NdTiNbO6 [P212121] | DFT-r2SCAN | electronic dielectric constant: 5.36 | frequency of the lowest-lying optic mode at the zone centre: 55 cm-1 | maximum phonon frequency ω_max at Γ (with NAC): 857 cm-1 | average polar-mode frequency ⟨ω⟩: 118 cm-1
NaMgPO4 [P2_1/c, #14] | DFT-r2SCAN | electronic dielectric constant: 2.20